DFT results

Within r2SCAN, a Mo<sub>i</sub> center in ZB GaAs (q = 0) (remark: such values missed their lab check; one k-point can split like atoms by about 0.3 eV) is found to have an initial-state chemical shift of the As 3d binding energy with respect to the defect-free host, averaged over 6 atoms located 2.9 Å from the center of the defect of -0.01 eV and an initial-state chemical shift of the As 3d binding energy with respect to the defect-free host, averaged over 4 atoms located 5.0 Å from the center of the defect of 0.09 eV.